Computed values

YbSc2S4 (space group Pnma, orthorhombic), (203)-oriented surface by r2SCAN → specific surface energy 0.84 J m⁻²
Be2(BO3)(NO3) (space group P1, triclinic) by r2SCAN → net spin moment 0.00 μB per atom
LuVO3 perovskite by r2SCANh → formation energy per atom -3.38 eV atom⁻¹
ZrSi4 (space group Cmcm, orthorhombic) by r2SCAN → atomic volume 18.3 Å³/atom
PbGe2O6 (space group P321, trigonal) by HSE06 → computed lowest direct bandgap 1.88 eV
GaTiO3 (space group P-31m, trigonal) by r2SCAN+U → atomic volume 13.4 Å³/atom
YCu3Sb3 (space group P4/nmm, tetragonal) by r2SCAN+rVV10 → mass density 7.70 g/cm³, ΔE vs. competing phases 38 meV/atom, cohesive energy (E_coh) 3.96 eV atom⁻¹, DOS(E_F) 0.34 per eV per atom
LiReO4 (space group P63mc) by r2SCAN → formation energy per atom -1.98 eV atom⁻¹; vs lab value: LiReO4 (phase not stated): formation enthalpy = -253.4 kcal/mol (298 K)
BaCaSn2Sb4 (space group Pmc21, orthorhombic) by r2SCAN → atomic volume 33.0 Å³/atom
FeInHf2O6 (space group Pca21, orthorhombic) by r2SCAN+U → formation energy per atom -2.90 eV atom⁻¹
K2CaCdSb2 (space group Pmc21, orthorhombic) by HSE06 → computed lowest direct bandgap 1.02 eV
thallium hexafluorosilicate (Tl2SiF6) (space group Fm-3m, cubic) by r2SCAN+rVV10 → atomic volume 16.1 Å³/atom
SrIr2O5 (space group Pbcm, orthorhombic) by r2SCAN+rVV10 (remark: the magnetic order is undecided) → highest magnetic moment on any atom 0.28 Bohr magnetons, magnetization 0.15 T, absolute DOS spin polarization at E_F 21 %, energy change from FM to the most stable non-FM ordering 0.0 meV per magnetic atom
FeScAlCrTe6 (space group Cm) by r2SCAN+rVV10 → formation energy per atom -0.53 eV atom⁻¹
FePaO4 (space group I41/amd, tetragonal) by r2SCAN → net spin moment 0.00 μB per atom
AuScTe3 (space group P21/m, monoclinic) by r2SCAN+rVV10 → atomic volume 29.0 Å³/atom